DFT results

Calculations on intermetallic Y6CoZn5 [No. 71] with r²SCAN yield a C11 of 123 GPa, a C12 of 48.5 GPa, a C13 of 26.2 GPa, a C22 of 103 GPa, a C23 of 46.5 GPa and a C33 of 123 GPa.

With r²SCAN, we obtain for InGeF5 [No. 71] (remark: elastically unstable) a C11 of 187 GPa, a C12 of 39.2 GPa, a C13 of 17.7 GPa, a C22 of 99.4 GPa, a C23 of 17.1 GPa and a C33 of 251 GPa.

Calculations on strontium lutetium copper selenide (SrLuCuSe3) [No. 63] with r²SCAN yield a C44 of 2.7 GPa, a C55 of 32.0 GPa and a C66 of 42.1 GPa.

With r²SCAN, we obtain for DyCd [Pm-3m] a C11 of 83.3 GPa, a C12 of 53.0 GPa and a C44 of 45.6 GPa.